r²SCAN+rVV10 gives a substrate-free HfO2 film 6 cation layers thick, cut parallel to the (010) plane of the monoclinic P21/c crystal (uncovered surfaces) (remark: not checked against measurements) a surface stress fxx (x along the 5.09 Å cell edge, tensile > 0) of 0.92 N/m, a surface stress σs perpendicular to the 5.09 Å cell vector (negative if compressive) of 5.23 N/m and an abs. shear surface stress (along the 5.09 Å cell axis) of 0.34 N/m.